Simulation summary

formula, space group, system, theory, remark, result
IrRhNi₂Al₄, "P4/mmm, tetragonal", "(110) face, 10.4-Å-thick slab", r²SCAN, -, density of states within about 0.2 eV of the Fermi level 0.415 states/eV per atom
RhPdZnGa, "P4mm, tetragonal", -, TASK, -, density of states within about 0.2 eV of the Fermi level 0.301 states/eV per atom; mean Fermi velocity 6.458 10⁵ m/s
YbZnPb, "P6₃mc, hexagonal", -, HSE, doubtful, density of states within about 0.2 eV of the Fermi level 0.112 states/eV per atom
Nb5W3, P4/mmm, "(110) surface, 6.8 Å film", r²SCAN+SOC, -, density of states within about 0.2 eV of the Fermi level 1.002 states/eV per atom
LaIrIn₄, "Pmma, orthorhombic", "(001) face, 14.9-Å-thick slab", SOGGA, -, density of states within about 0.2 eV of the Fermi level 0.434 states/eV per atom
D024 TiPt₃, -, "(0001) face, 11.2-Å-thick slab", optB88-vdW, -, density of states within about 0.2 eV of the Fermi level 0.580 states/eV per atom
MoRu₂, -, "(0001) thin film, thickness ~13 Å, Co replacing the outermost Ru atoms", HSE12s, -, density of states within about 0.2 eV of the Fermi level 0.575 states/eV per atom; spin polarisation near the Fermi level 8.47 %; largest spin moment on one atom 2.472 μB
TiTa₆Nb₂, "P3̄m1, trigonal", -, HSEsol, -, density of states within about 0.2 eV of the Fermi level 1.103 states/eV per atom
Zr₂PtGa₂, "P4/mbm, tetragonal", -, TM, -, density of states within about 0.2 eV of the Fermi level 0.366 states/eV per atom
IrPdSi₂, "P2₁/m, monoclinic", "(010) face, 7.0-Å-thick slab", GGA-PBEsol, -, density of states within about 0.2 eV of the Fermi level 0.480 states/eV per atom
YbNi₂Si₂, "I4/mmm, tetragonal", "(100) face, 5.8-Å-thick slab", r²SCAN+SOC, -, density of states within about 0.2 eV of the Fermi level 2.554 states/eV per atom
ZrTiGe, "P6̄2m, hexagonal", -, mBEEF, -, density of states within about 0.2 eV of the Fermi level 0.619 states/eV per atom
RuIrPd, P3m1, "(11-20) surface, 8.1 Å film", SCAN+rVV10, -, density of states within about 0.2 eV of the Fermi level 1.226 states/eV per atom
FeCoPdNi, "P4mm, tetragonal", "(110) face, 7.2-Å-thick slab", GGA-PBEsol, -, density of states within about 0.2 eV of the Fermi level 0.964 states/eV per atom; spin polarisation near the Fermi level -68.91 %; largest spin moment on one atom 3.045 μB
Fe₂CoPdNi₂, "C2/m, monoclinic", -, GGA-PBEsol, -, density of states within about 0.2 eV of the Fermi level 0.918 states/eV per atom; spin polarisation near the Fermi level -62.12 %; largest spin moment on one atom 2.645 μB
MgPd₃P, "P2₁/m, monoclinic", "(010) face, 3.9-Å-thick slab", SOGGA, -, density of states within about 0.2 eV of the Fermi level 0.435 states/eV per atom
Re₃Ru, "Imm2, orthorhombic", "(100) face, 6.8-Å-thick slab", r²SCAN, -, density of states within about 0.2 eV of the Fermi level 0.627 states/eV per atom
MgLa2Al, P4/mmm, "(110) surface, 5.3 Å film", HSE, -, density of states within about 0.2 eV of the Fermi level 0.722 states/eV per atom
ScTiIrNi, F-43m, "(110) surface, 4.4 Å film", LDA, -, density of states within about 0.2 eV of the Fermi level 0.978 states/eV per atom
Ca₅RhPd₄, "P4/mmm, tetragonal", -, r²SCAN+rVV10, -, density of states within about 0.2 eV of the Fermi level 0.354 states/eV per atom
Pt2Pd3Zn2, C2/m, "(100) surface, 13.1 Å film", HSE, -, density of states within about 0.2 eV of the Fermi level 0.509 states/eV per atom
ScIrBi, "F4̄3m, cubic", "(110) face, 11.3-Å-thick slab", LDA, -, density of states within about 0.2 eV of the Fermi level 0.784 states/eV per atom
MgHf₂Ir₃, "P4/mmm, tetragonal", "(101) face, 6.0-Å-thick slab", r²SCAN+SOC, -, density of states within about 0.2 eV of the Fermi level 0.564 states/eV per atom
Ca₆NiAs₂, "P6̄2m, hexagonal", -, GGA-PBEsol, -, density of states within about 0.2 eV of the Fermi level 0.609 states/eV per atom; shear modulus (Hill average) 22.13 GPa; Young's modulus (Hill average) 56.41 GPa; elastic constant C11 72.70 GPa; elastic constant C12 30.92 GPa; elastic constant C13 25.21 GPa